Relaxed structures from a DFT study of the aqueous cleavage of the Si-Si bond of Si(SiH3)2F-SiH3 (a cluster model of silicon) by NH2O⁻; 3 further explicit waters

They can include metastable forms and fragments. Learned potentials proposed many of the starting structures.

The reactants' complex (1 F, 17 H, 1 N, 4 O and 4 Si atoms, charge -1, singlet), relaxed in B3LYP-D4 in a continuum of water:
27
pbc="F F F"
F -1.901 0.489 -0.413
Si -1.165 -0.872 0.181
Si -2.968 -2.221 0.882
Si 0.21 -0.371 2.009
Si -0.06 -2.03 -1.54
O 1.116 1.026 -0.163
N 1.235 2.379 0.278
O 0.324 1.263 -2.626
O 3.48 0.037 -0.25
O -1.31 3.292 0.154
H -3.786 -1.529 1.916
H -3.867 -2.6 -0.241
H -2.421 -3.469 1.482
H 1.607 -0.835 1.844
H 0.132 1.048 2.433
H -0.322 -1.153 3.174
H 1.322 -1.567 -1.803
H 0.004 -3.453 -1.102
H -0.85 -1.973 -2.798
H 1.955 2.833 -0.297
H 1.627 2.36 1.227
H 0.632 1.146 -1.661
H 1.036 0.886 -3.16
H 2.522 0.409 -0.204
H 3.54 -0.569 0.503
H -0.335 3.023 0.214
H -1.756 2.453 -0.04

The products' complex (1 F, 17 H, 1 N, 4 O and 4 Si atoms, charge -1, singlet), relaxed in B3LYP-D4 in a continuum of water:
27
pbc="F F F"
F -1.565 -1.927 -2.486
Si -0.929 -0.708 -1.326
Si 1.217 -1.357 -2.067
Si -2.038 -1.949 0.354
Si 1.594 -0.724 2.075
O -0.183 0.521 -0.237
N -1.037 1.371 0.53
O -1.819 0.506 -2.111
O 0.533 3.408 1.504
O 1.708 2.383 -0.93
H 1.318 -1.222 -3.551
H 1.44 -2.804 -1.772
H 2.384 -0.629 -1.496
H -3.481 -2.157 0.03
H -1.999 -1.386 1.737
H -1.436 -3.311 0.451
H 0.406 -0.062 2.661
H 2.439 0.256 1.357
H 2.394 -1.306 3.186
H -0.073 2.661 1.21
H -1.789 1.686 -0.092
H -1.479 0.789 1.251
H -2.415 0.155 -2.788
H 1.012 3.055 2.269
H 1.532 2.942 -0.148
H 1.187 -1.827 1.174
H 1.078 1.636 -0.786

An intermediate (1 F, 17 H, 1 N, 4 O and 4 Si atoms, charge -1, singlet), relaxed in B3LYP-D4 in a continuum of water:
27
pbc="F F F"
F -2.358 0.587 -1.486
Si -0.772 0.247 -0.626
Si 0.271 0.599 -2.708
Si -1.259 2.12 0.71
Si -1.633 -1.893 -0.168
O 0.89 -0.082 0.163
N 0.826 -0.396 1.559
O 2.651 1.981 -0.079
O 2.296 -2.116 -0.982
O -1.302 -0.447 3.408
H -0.228 -0.393 -3.705
H -0.092 1.944 -3.241
H 1.759 0.518 -2.73
H -1.41 3.321 -0.164
H -2.558 1.972 1.428
H -0.232 2.467 1.732
H -2.84 -1.833 0.708
H -2.076 -2.543 -1.436
H -0.676 -2.834 0.482
H 1.258 -1.321 1.657
H 1.468 0.258 2.02
H 3.189 1.809 -0.865
H 2.027 1.214 -0.034
H 1.814 -2.902 -0.686
H 1.791 -1.358 -0.595
H -2.165 -0.507 2.973
H -0.638 -0.411 2.669

An intermediate (1 F, 17 H, 1 N, 4 O and 4 Si atoms, charge -1, singlet), relaxed in B3LYP-D4 in a continuum of water:
27
pbc="F F F"
F 0.887 2.288 -1.007
Si 0.384 0.976 0.032
Si 0.616 -0.539 -1.757
Si 2.146 1.452 1.517
Si 2.172 -2.537 1.406
O -1.141 1.669 0.338
N -1.8 2.402 -0.704
O -3.085 0.232 -1.772
O -2.509 -1.47 0.281
O -0.265 -0.414 1.268
H 0.015 -1.879 -1.533
H 2.063 -0.737 -2.05
H 0.007 0.025 -2.998
H 1.997 0.872 2.878
H 3.431 0.956 0.95
H 2.285 2.93 1.671
H 3.021 -2.691 2.664
H 3.317 -2.323 0.423
H 1.955 -4.022 1.131
H -1.094 3.005 -1.143
H -2.433 3.029 -0.2
H -2.627 1.088 -1.517
H -2.69 -0.029 -2.617
H -3.252 -1.401 0.9
H -2.748 -0.876 -0.479
H -1.111 -0.851 0.951
H 0.458 -1.154 1.369

An intermediate (1 F, 17 H, 1 N, 4 O and 4 Si atoms, charge -1, singlet), relaxed in B3LYP-D4 in a continuum of water:
27
pbc="F F F"
F -1.874 0.165 -1.923
Si -0.723 -0.42 -0.039
Si -0.74 -2.368 -1.335
Si 0.564 1.298 -0.976
Si -2.813 0.268 0.736
O 0.75 1.256 3.007
N 2.173 1.197 2.901
O 0.062 -0.849 1.444
O -1.242 0.347 -4.414
O 2.82 -1.101 1.481
H -0.064 -2.165 -2.645
H -2.125 -2.838 -1.611
H -0.035 -3.509 -0.672
H 1.793 1.614 -0.186
H -0.206 2.569 -1.076
H 1.03 0.951 -2.348
H -3.097 1.682 0.369
H -3.91 -0.573 0.184
H -2.927 0.187 2.225
H 2.464 2.077 2.463
H 2.526 1.228 3.862
H 2.697 -0.241 1.979
H 0.428 0.487 2.466
H -1.466 0.272 -3.441
H -0.279 0.445 -4.432
H 1 -1.134 1.355
H 3.194 -0.845 0.625

An intermediate (1 F, 17 H, 1 N, 4 O and 4 Si atoms, charge -1, singlet), relaxed in B3LYP-D4 in a continuum of water:
27
pbc="F F F"
F -1.062 -0.744 -0.933
Si -0.463 -0.007 0.628
Si 0.805 -2.008 1.153
Si -2.419 -0.905 1.752
Si 0.292 1.083 2.661
O 1.132 0.471 -0.304
N 1.173 1.737 -0.907
O -1.227 1.522 0.095
O 1.614 1.016 -3.583
O 0.466 -1.377 -2.996
H 0.25 -2.703 2.365
H 2.26 -1.84 1.496
H 0.82 -3.092 0.109
H -2.253 -1.045 3.24
H -2.852 -2.284 1.33
H -3.687 -0.101 1.624
H 1.425 2.062 2.488
H 0.817 0.137 3.706
H -0.731 1.888 3.419
H 1.903 2.318 -0.472
H 1.365 1.63 -1.933
H -1.866 1.371 -0.617
H -0.131 -1.763 -3.654
H 1.173 0.134 -3.468
H 1.068 1.491 -4.228
H 0.234 2.169 -0.75
H -0.108 -1.161 -2.219

An intermediate (1 F, 17 H, 1 N, 4 O and 4 Si atoms, charge -1, singlet), relaxed in B3LYP-D4 in a continuum of water:
27
pbc="F F F"
F -2.177 1.85 0.465
Si -0.587 1.298 -0.007
Si 0.445 3.349 0.545
Si -1.429 0.937 -2.181
Si 1.995 -1.525 2.527
O 1.178 0.828 -0.503
N 1.513 -0.515 -0.712
O -0.683 0.058 1.144
O -0.397 -2.368 -1.628
O -2.216 -2.067 0.398
H -0.531 4.415 0.914
H 1.368 3.193 1.707
H 1.263 3.894 -0.577
H -2.66 0.094 -2.2
H -1.827 2.26 -2.749
H -0.47 0.34 -3.154
H 3.106 -0.729 3.198
H 2.724 -2.86 2.438
H 1.171 -1.827 3.773
H 2.37 -0.556 -1.279
H 0.762 -1.074 -1.191
H 1.698 -0.97 0.238
H 0.159 -0.369 1.451
H -0.823 -2.33 -2.497
H -1.133 -2.319 -0.968
H -1.737 -1.27 0.738
H -3.081 -1.736 0.11
